Computed values

According to r2SCAN meta-GGA, LaIn₂NC₂ in #164 has a ΔH_f of 0.60 eV per atom.
According to HSE06 hybrid DFT, the Ti-Cr compound Ti₄Cr in #87 (+3% (001) biaxial strain) has a minimum optical phonon frequency ω_min at the Γ point (imaginary modes negative) of 118.7 cm-1.